Calculated properties

Ag2InAsTe4 (I-4) was studied in r²SCAN with spin–orbit coupling, where its valence spin splitting equals 150 meV, its conduction spin splitting equals 9 meV and its conduction spin splitting coefficient α equals 0.33 eV Å.

ZrSeS (P21/m) was studied in r²SCAN with spin–orbit coupling, where its valence spin splitting equals 0.00 meV, its valence spin splitting coefficient α equals 0.00 eV Å, its conduction spin splitting equals 0.00 meV and its conduction spin splitting coefficient α equals 0.00 eV Å.